Calculated properties

crystal & space group & functional & result \\
\hline
tetragonal Ga₄GeSb₂S & I-42m, tetragonal & r2SCAN+rVV10 & volumetric mass density 5.18 g/cm3; decomposition energy ΔE_d (compound minus competing phases) 54 meV per atom; cohesive energy E_c 3.34 eV/atom \\
Mg8Ru & I4/mmm & r2SCAN meta-GGA & volumetric mass density 2.70 g/cm3; decomposition energy ΔE_d (compound minus competing phases) 47 meV per atom; cohesive energy E_c 2.21 eV/atom; N(E_F) 0.29 per eV per atom \\
rhombohedral InNaCl₃ & R3, rhombohedral & r2SCAN+rVV10 & volumetric mass density 3.05 g/cm3; decomposition energy ΔE_d (compound minus competing phases) 32 meV per atom; cohesive energy E_c 3.15 eV/atom \\
tetragonal Re₂W₃Ta₂ & I4/mmm, tetragonal & DFT (PBEsol) & volumetric mass density 19.24 g/cm3; decomposition energy ΔE_d (compound minus competing phases) 86 meV per atom; N(E_F) 0.52 per eV per atom \\
tetragonal ZnCa₂N₂ & I4/mmm, tetragonal & r2SCAN meta-GGA & volumetric mass density 3.61 g/cm3; decomposition energy ΔE_d (compound minus competing phases) -120 meV per atom; cohesive energy E_c 3.91 eV/atom \\
cubic Pb₃Ca & Pm-3m, cubic & r2SCAN meta-GGA & volumetric mass density 9.26 g/cm3; decomposition energy ΔE_d (compound minus competing phases) -49 meV per atom; cohesive energy E_c 3.04 eV/atom; N(E_F) 0.26 per eV per atom \\
tetragonal ordered CdTe₀.₈Se₀.₂ & I-4, tetragonal & r2SCAN+rVV10 & volumetric mass density 5.75 g/cm3; decomposition energy ΔE_d (compound minus competing phases) 5 meV per atom; cohesive energy E_c 2.49 eV/atom \\
tetragonal Al₄Mo₂Zr & I4/mmm, tetragonal & r2SCAN meta-GGA & volumetric mass density 5.66 g/cm3; decomposition energy ΔE_d (compound minus competing phases) 35 meV per atom; cohesive energy E_c 4.88 eV/atom; N(E_F) 0.46 per eV per atom \\